| Crystal | Symmetry | System | Theory | Remark | Result |
|---|---|---|---|---|---|
| gallium nitride (GaN) | - | pair made of magnesium replacing gallium and lithium replacing gallium (MgGa–LiGa), net spin moment: 1 μB for charge 0, 2 μB for charge -1, metastable defect configuration for charge -1 | DFT-r2SCAN | the spin is unsure; such energies were too low in their lab check | vertical photoionization energy (electron release from charge -1) 1.23 eV; vertical emission energy if radiative (hole capture at charge -1) 1.14 eV |
| m-hafnium oxide | - | pair made of silicon replacing hafnium and niobium replacing hafnium (SiHf–NbHf), μ$_{tot}$(q = -2) = 1 μB, μ$_{tot}$(q = -3) = 2 μB | DFT-r2SCAN | may be a broken-symmetry spin state; the pair isn't bound at some charges; such energies were too low in their lab check | vertical photoionization energy (electron release from charge -3) 1.00 eV |
| monoclinic gallium oxide | - | rhenium replacing gallium (ReGa), 6-coordinate Ga site, mean Ga–O bond length 2.00 Å, spin-only moments 1 μB (charge +3) and 2 μB (charge +2) | DFT-r2SCAN | the host also self-traps holes; such energies were too low in their lab check | vertical photoionization energy (hole release from charge +3) 1.40 eV |
| cubic scandium oxide | Ia-3 | aluminum replacing scandium (AlSc), 6-coordinate Sc site, mean Sc–O bond length 2.12 Å, spin-only moments 0 μB (charge 0) and 1 μB (charge -1) | DFT-r2SCAN | one charge would lose its carrier to a band; such energies were too low in their lab check | vertical photoionization energy (electron release from charge -1) 0.85 eV; vertical emission energy if radiative (hole capture at charge -1) 3.58 eV |
| HZO (HfZrO$_{4}$) | Pc | fluorine replacing oxygen (FO), at an O site coordinated by 1 Hf and 2 Zr (mean distance 2.11 Å), magnetic moment 0 μB in charge state +1 and 1 μB in charge state 0, metastable configuration in charge state +1 | DD-r2SCAN | such values missed their lab check | vertical photoionization energy (electron release from charge 0) 1.73 eV |
| rutile (titanium dioxide) | - | copper replacing titanium (CuTi), net spin moment: 5 μB for charge +2, 4 μB for charge +1, metastable defect configuration for charge +1 | DD-r2SCAN | the same atoms are lower as another defect; depends on the cell's size; the host also self-traps holes; such values missed their lab check | vertical photoionization energy (hole release from charge +2) 1.61 eV |
| aluminum nitride (AlN) | - | phosphorus replacing aluminum (PAl), μ$_{tot}$(q = 0) = 0 μB, μ$_{tot}$(q = -1) = 1 μB | DFT-r2SCAN | one charge is never the lowest (negative U); such energies were too low in their lab check | vertical photoionization energy (electron release from charge -1) 2.50 eV; vertical emission energy if radiative (hole capture at charge -1) 2.41 eV |
| β-silicon nitride | - | pair made of titanium replacing silicon and carbon replacing silicon (TiSi–CSi), net spin moment: 0 μB for charge -2, 1 μB for charge -3, metastable defect configuration for charge -3 | DFT-HSE06 | the spin is unsure; such energies were too low in their lab check | vertical photoionization energy (electron release from charge -3) 1.49 eV; vertical emission energy if radiative (hole capture at charge -3) 4.27 eV; vertical photoionization energy (hole release from charge -2) 5.74 eV |
| CuAu-I ordered InGaAs$_{2}$ | - | silver replacing gallium (AgGa), μ$_{tot}$(q = -1) = 1 μB, μ$_{tot}$(q = -2) = 0 μB | DD-r2SCAN | such values missed their lab check | vertical photoionization energy (electron release from charge -2) 0.20 eV; vertical emission energy if radiative (hole capture at charge -2) 0.45 eV; vertical photoionization energy (hole release from charge -1) 0.62 eV |
| monoclinic ZrO2 | P21/c | interstitial C, net spin 0 μB at charge 0 and 1 μB at charge -1, in a metastable form at charge 0 | DFT-r2SCAN | one charge is never the lowest (negative U); such energies were too low in their lab check | vertical photoionization energy (electron release from charge -1) 2.64 eV |
| bixbyite indium oxide | - | nitrogen interstitial defect (N$_{\mathrm{i}}$), μ$_{tot}$(q = +3) = 0 μB, μ$_{tot}$(q = +2) = 1 μB | HISS | the host also self-traps holes; such values missed their lab check | vertical photoionization energy (hole release from charge +3) 2.99 eV |
| InGaZnO4 | P2/m | W on In's site next to a vacancy of Zn, with its cations ordered, on the In site with 6 O neighbours at a mean 2.19 Å, net spin 0 μB at charge +1 and 1 μB at charge 0 | DD-r2SCAN | such values missed their lab check | vertical photoionization energy (electron release from charge 0) 1.85 eV; vertical emission energy if radiative (hole capture at charge 0) 2.23 eV |
| 2H-MoS2 | P63/mmc | interstitial H, net spin 0 μB at charge +1 and 1 μB at charge 0 | DFT-r2SCAN | such energies were too low in their lab check | vertical photoionization energy (electron release from charge 0) 0.92 eV; vertical emission energy if radiative (hole capture at charge 0) 0.07 eV |
| diamond cubic Si | Fd-3m | B on Si's site next to interstitial Si, net spin 0 μB at charge +1 and 1 μB at charge 0 | DFT-r2SCAN | one charge is never the lowest (negative U); such energies were too low in their lab check | vertical photoionization energy (electron release from charge 0) 0.72 eV; vertical emission energy if radiative (hole capture at charge 0) 0.05 eV |
| 4H-silicon carbide | - | pair made of fluorine replacing carbon and carbon on the silicon site (FC–CSi), on h-site Si and k-site C, then h-site C and h-site Si after taking an electron, spin moment 1 μB for charge -2 and 0 μB for charge -3, metastable state at charge -3 | DFT-HSE06 | one charge is never the lowest (negative U); such energies were too low in their lab check | vertical photoionization energy (electron release from charge -3) 0.49 eV; vertical emission energy if radiative (hole capture at charge -3) 2.65 eV |
| disilicon dinitride oxide (Si$_{2}$N$_{2}$O) | Cmc2$_{1}$ | germanium replacing silicon (GeSi), μ$_{tot}$(q = 0) = 0 μB, μ$_{tot}$(q = -1) = 1 μB | DFT-HSE06 | one charge is never the lowest (negative U); such energies were too low in their lab check | vertical photoionization energy (electron release from charge -1) 2.87 eV; vertical emission energy if radiative (hole capture at charge -1) 3.72 eV |
| antiferrodistortive strontium titanate | - | rhenium replacing titanium (ReTi), μ$_{tot}$(q = +2) = 1 μB, μ$_{tot}$(q = +1) = 2 μB | DFT-r2SCAN | depends on the cell's size; may include a distortion of the host itself; such energies were too low in their lab check | vertical photoionization energy (electron release from charge +1) 1.28 eV; vertical emission energy if radiative (hole capture at charge +1) 1.02 eV |
| alpha-quartz SiO2 | P3221 | P on Si's site next to a vacancy of Si, net spin 0 μB at charge -1 and 1 μB at charge -2 | HISS | a lower electronic state was found; one charge is never the lowest (negative U); such values missed their lab check | vertical photoionization energy (electron release from charge -2) 7.57 eV; vertical emission energy if radiative (hole capture at charge -2) 1.41 eV |
| A-type lanthanum oxide | - | carbon replacing lanthanum (CLa), μ$_{tot}$(q = +1) = 0 μB, μ$_{tot}$(q = 0) = 1 μB | DFT-HSE06 | one charge is never the lowest (negative U); such energies were too low in their lab check | vertical photoionization energy (electron release from charge 0) 1.61 eV |
| alpha-Al2O3 | R-3c | interstitial Fe, net spin 1 μB at charge -1 and 2 μB at charge -2 | DFT-HSE06 | one charge is never the lowest (negative U); the spin is unsure; a lower electronic state was found; such energies were too low in their lab check | vertical photoionization energy (electron release from charge -2) 2.73 eV; vertical emission energy if radiative (hole capture at charge -2) 5.38 eV |
| gallium arsenide (GaAs) | - | pair made of a hydrogen interstitial defect and nitrogen replacing arsenic (H$_{\mathrm{i}}$–N$_{\mathrm{As}}$), net spin moment: 1 μB for charge 0, 0 μB for charge -1, metastable defect configuration for charge -1 | DFT-r2SCAN | one charge would lose its carrier to a band; such energies were too low in their lab check | vertical photoionization energy (electron release from charge -1) 0.14 eV; vertical emission energy if radiative (hole capture at charge -1) 0.82 eV |
| zinc-blende SiGe | F-43m | P on Si's site next to a vacancy of Si, an ordered alloy, net spin 2 μB at charge -1 and 1 μB at charge -2 | HISS | the same atoms are lower as another defect; the spin is unsure; such values missed their lab check | vertical photoionization energy (electron release from charge -2) 0.45 eV; vertical emission energy if radiative (hole capture at charge -2) 0.90 eV; vertical photoionization energy (hole release from charge -1) 1.32 eV |
| zinc oxide (ZnO) | - | platinum replacing zinc (PtZn), μ$_{tot}$(q = +1) = 1 μB, μ$_{tot}$(q = 0) = 0 μB | DFT-HSE06 | the spin is unsure; such energies were too low in their lab check | vertical photoionization energy (electron release from charge 0) 1.77 eV; vertical emission energy if radiative (hole capture at charge 0) 0.78 eV |
| wurtzite beryllium oxide | - | boron replacing beryllium (BBe), μ$_{tot}$(q = -1) = 0 μB, μ$_{tot}$(q = -2) = 1 μB | DD-r2SCAN | it has rearranged away from the named sites; one charge is never the lowest (negative U); such values missed their lab check | vertical photoionization energy (electron release from charge -2) 4.45 eV; vertical emission energy if radiative (hole capture at charge -2) 7.26 eV |